First-principles data

Formula & Symmetry & Case & Method & Calculated band gap [eV] \\
\hline
trigonal AlSeCl & P3m1 & - & HSE06+D3 & 4.63 \\
cubic MgRh$_4$Se$_8$ & F$\bar{4}$3m & - & r2SCAN+SOC & 0.00 \\
Y5PdIn4 & P4/mmm & (101) surface, 6.9 Å film & PBEsol & 0.00 \\
tetragonal Ru$_4$Ir$_4$Ni(001) surface & I4/mmm & 7.5 Å thick layer & r2SCAN & 0.00 \\
CaAuInGa & Cmc21 & (110) surface, 12.5 Å film & MS1 & 0.00 \\
hexagonal Zr$_6$GaBi$_2$(10$\bar{1}$0) surface & P$\bar{6}$2m & 13.3 Å thick layer & HSE06 & 0.00 \\
RbAgC2 & P4/mmm & - & HISS & 4.00 \\
rhombohedral barium silicofluoride(11$\bar{2}$0) surface & R$\bar{3}$m & 3.6 Å thick layer & HSEsol+SOC & 8.49 \\
NbPtCu & - & (11-20) film, about 9 Å thick, with Ni for the outermost Cu & HSE06 & 0.00 \\
MgHgGa2Al2S6Se2 & P1 & - & mTASK & 3.00 \\
La3NTeSe & P21/m & - & optB88-vdW & 0.00 \\
K2CuIrH6 & P-3m1 & (11-20) surface, 8.4 Å film & r2SCAN+D3(BJ) & 1.40 \\
tetragonal HgZnO$_2$ & I$\bar{4}$2d & - & HSE06 & 0.28 \\
monoclinic LiAlP$_2$S$_6$ & C2/c & nanosheet, 1 ML & HSEsol & 3.93 \\
tetragonal Sn$_4$BiTe$_5$(110) surface & I4/m & 14.1 Å thick layer & BEEF-vdW & 0.00 \\
cubic HfZrRuRh(110) surface & F$\bar{4}$3m & 4.6 Å thick layer & HSE06 & 0.00 \\
orthorhombic Zr$_4$N$_4$At$_3$I & Fmm2 & - & r2SCAN+D3(BJ) & 1.20 \\
tetragonal Na$_2$BaSiSe$_4$(100) surface & I$\bar{4}$2m & 7.4 Å thick layer & HSE12s & 3.17 \\
tetragonal HfNb$_2$Ga$_2$(100) surface & P4/mbm & 10.5 Å thick layer & vdW-DF-C09 & 0.00 \\
trigonal Mg$_3$RhCu$_2$(10$\bar{1}$0) surface & P$\bar{3}$m1 & 3.8 Å thick layer & HSE06 & 0.00 \\
tetragonal BaMgAg(100) surface & I4/mmm & 9.4 Å thick layer & N12 & 0.00 \\
monoclinic NaBaBO$_3$ & C2/m & - & HSE06 & 5.49 \\
orthorhombic CdZn$_4$Se$_3$Te$_2$(010) surface & Imm2 & 4.2 Å thick layer & N12-SX & 2.58 \\
orthorhombic Ru$_2$CuAl$_3$(001) surface & Pmma & 12.6 Å thick layer & MS1 & 0.00 \\